Computed values

| crystal | symmetry | case | theory | remark | result |
|---|---|---|---|---|---|
| aqueous [Zr(C2H4NO2)(OH)2(H2O)3]⁺ | - | pentagonal bipyramidal, singlet, ligand bound by 1 amine N and 1 carboxyl O; ligand, in any protonation state: glycinate | B3LYP-D4/C-PCM with 12 explicit outer waters | - | average bond distance between Zr and the carboxyl O of the ligand 2.156 Å; average distance from zirconium to the coordinated amino nitrogen 2.385 Å; average zirconium–hydroxide bond distance 2.053 Å; mean Zr–O(H2O) bond length 2.248 Å; number of hydrogen bonds accepted from the solute by outer-shell water molecules 7; number of H-bonds accepted from outer-shell waters 5 |
| non-crystalline Na2Si2O5 | - | one N2 molecule, at one cell's bottleneck, in a ring of 3 Na, 3 Si and 6 O atoms, centred 1.04 Å from the nearest atom of the undisturbed glass, closest contact N to Na 2.43 Å | r2SCAN on r2SCAN+rVV10 geometries | not checked against measurements; a learned potential made the glass; bonds of the glass change; a lower path may be missing | permeation barrier (highest point on the lowest-barrier path through the glass, relative to the free gas) 1.68 eV; diffusion barrier (highest point on the lowest-barrier path through the glass, relative to the lowest-energy site) 1.59 eV |
| the reaction Mo(C6H6)2* → Mo(C6H6)* + C6H6* on Mo(110) precovered with 4.6 O per nm² | - | 1.75 nm² cell | harmonic transition-state theory on r2SCAN+rVV10//rev-vdW-DF2 | the same calculation in rev-vdW-DF2 missed its lab check on clean surfaces' barriers; the path may rise further; only an estimate, as no saddle converged; may be too fast, as any rise to the separated fragments isn't counted | log10(k1/s⁻¹), forward step, T = 200 °C 6.1; log10(k1/s⁻¹), forward step, T = 300 °C 7.1; log10(k1/s⁻¹), forward step, T = 400 °C 7.9 |
| C | Fd-3m | Mo on C's site, in its lowest form at each charge | DD-r2SCAN | - | V_rel (q = 0) 14.3 Å³; formation energy sensitivity to equibiaxial tensile strain in the (001) plane for the defect with charge 0, ∂E_form/∂ε -745 meV/%; strain derivative of the defect formation energy under uniaxial tension along [110], charge state 0 -369 meV/% |
| non-crystalline La2Hf2O7 | - | reaction La-O + HF → La-F + H-O of one molecule with one La-O bond, product, typical 2.4 Å bond, attacked La [7 O], leaving O [1 Hf, 2 La, 100° and 106° to the bond] | r2SCAN+rVV10 | a learned potential made the glass; other bonds change too; the molecule falls apart with no barrier; the attacked bond doesn't fully break | separation between the La under attack and the departing O 2.52 Å; r(La_attacked–F_molecule) 2.42 Å; F(molecule)–H(transferred) distance 2.54 Å; r(leaving O···transferred H) 1.04 Å |
| thermal ALD of rhodium on Rh(100) with [RhCl(CO)2]2 as the precursor and CH3OH as the co-reactant | - | doses: 10 Pa for 2 s then 100 Pa for 10 s, with 5 s purges | a mean-field microkinetic model on rev-vdW-DF2 (worse than guessing on published processes) | this model missed its lab check; the model has no sink for the precursor's carbon, so any that stays limits growth; no growth of Rh; that may be false, as this functional puts deposition too far uphill | net Rh gain per ALD cycle at a substrate temperature of 100 °C 0.00 atoms/nm² |
| cubic AsGa | - | hafnium incorporated on the gallium sublattice (Hf_Ga), charge 0, spin 1/2, about D2 symmetry, nucleus: Ga with 4 As at 2.44 to 2.45 Å, 8.04 Å from the atom with the most spin, mean of 4 alike | DD-PBE0 on HSE06 geometries | the isotropic part lacks core polarization | ⁶⁹Ga isotropic hyperfine coupling 12.3 MHz; axial hyperfine coupling constant b of ⁶⁹Ga (with A∥ = a + 2b) 0.40 MHz |
| Si2Ti | Fddd, no. 70 | substrate-free layer, 0.87 nm thick, parallel to the (111) plane, axes labelled so that a is shortest and c longest, 14-layer slab, both surfaces Si-terminated, cut plane 0.28 Å above the next Si layer, 4.4 Cl atoms/nm² in an ordered overlayer on the upper surface | RPBE on rescaled r2SCAN geometries | not checked against measurements; for the clean film: partly reconstructed from the ideal cut | energy of adsorption per chlorine atom from 1/2 Cl2, negative when bound, neglecting zero-point vibrations -1.71 eV |
| Ni2Al3 | P-3m1 | Pt on Ni's site, rich limits set by the pure elements or spontaneous vacancies, ignoring other compounds | optB86b-vdW on r2SCAN geometries | not checked against measurements | defect formation energy of dissolved Pt, Ni-rich chemical potentials, bulk Pt reference -0.72 eV; defect formation energy of dissolved Pt, Al-rich chemical potentials, bulk Pt reference -2.27 eV |
| bare m-HfO2(-111) | - | reaction WF6 → WF5* + F* (dissociative adsorption), surface cell area 1.31 nm² | transition-state theory on ωB97M-V//r2SCAN+rVV10 | r2SCAN+rVV10 missed its lab check on barriers | log10 k (s⁻¹) for barrier crossing from the adsorbed state, 100 °C 9.0; log10 k (s⁻¹) for barrier crossing from the adsorbed state, 200 °C 9.8; log10 k (s⁻¹) for barrier crossing from the adsorbed state, 300 °C 10.3; log10 k (s⁻¹) for barrier crossing from the adsorbed state, 400 °C 10.7 |
| amorphous InGaZnO_x (In/Ga/Zn molar ratio 2/1/2) | - | Zn atom (bonded to 4 O; 3.64 Å from the defect) at an O vacancy with one H 2.1 Å away (charge -1; as H on metal; the missing O was bonded to 3 In and 1 Zn; the metals nearest to the vacant site are Zn at 1.7 Å, In at 1.7 Å, In at 2.1 Å, In at 2.6 Å and Zn at 3.6 Å) | DFT (r2SCAN) | not checked against measurements; a learned potential made the glass; it may ionize in a larger cell; metals trap two of the electrons, and in HSE06 such forms are almost never as stable as charge +1; without the cell's charged background, about 0.2 eV higher per unit of positive charge; with the core hole its sign may differ | Zn 1s BE shift (initial state only) vs. mean Zn BE of the defect-free film 0.02 eV; initial-state Zn 1s core-level shift (CLS) from the same atom's binding energy in the pristine structure -0.02 eV |
| CH3O* → HCHO* + H* on Si/Ti-terminated Ti5Si3(0001) | - | - | harmonic transition-state theory on rev-vdW-DF2 | this method missed its lab check on barriers; the program warned about an electronic state | log10(k1/s⁻¹), forward step, T = 200 °C 4.1; log10(k1/s⁻¹), forward step, T = 300 °C 5.5; log10(k1/s⁻¹), forward step, T = 400 °C 6.5; log10 of the backward rate constant in site⁻¹ s⁻¹ at 300 °C and unit coverages -0.9 |
| Cl-adsorbed Ta(110) (θ = 13.0 Cl/nm², initially adsorbate-free surface) | - | surface unit cell of 0.92 nm² | r2SCAN+rVV10 | from a provisional projection | average Cl–Ta ICOHP of added Cl bonded to 3 Ta -2.60 eV; avg. Cl-Ta bond order from ICOBI, added Cl on 3 Ta 0.35 |
| tetragonal (P42/nmc) HfO2 with Al on 6.25% of the cation sites and Nb on 6.25% of the cation sites | - | clamped to the polar phase's (001) plane at 0% biaxial strain, in its own lowest orientation, one quasi-random Hf28Al2Nb2O64 cell | DFT (PBEsol) | the same calculation in r2SCAN+rVV10 missed its lab check; the tetragonal cell is distorted, and is tetragonal only on average | energy relative to the polar o-phase (Pca2_1) film 29.9 meV per formula unit |
| a-InZnO (In:Zn = 5:1) | - | O atom (bonded to 4 In; 2.88 Å from the defect) at an O vacancy holding two H (charge 0; as two H on metals; the missing O was bonded to 2 In and 1 Zn; nearest metals Zn at 1.9 Å, In at 2.2 Å, In at 2.4 Å, Zn at 3.2 Å and In at 3.4 Å) | DFT (r2SCAN) | such values missed their lab check; a learned potential made the glass; the structure isn't a minimum in HSE06 | ¹⁷O quadrupolar coupling constant C_Q -1.86 MHz; quadrupole asymmetry parameter η 0.33 |
| a-InGaO (In:Ga = 1:2) | - | In atom (bonded to 5 O; 3.35 Å from the defect) at interstitial H (charge +1; as a hydroxyl; nearest metals Ga at 2.4 Å, In at 2.6 Å, In at 2.7 Å, In at 2.9 Å and Ga at 3.1 Å) | DFT (r2SCAN) | such values missed their lab check, which had only other elements; a learned potential made the glass | ¹¹⁵In quadrupole coupling C_Q (eQV_zz/h) 353 MHz; quadrupole asymmetry parameter η 0.59 |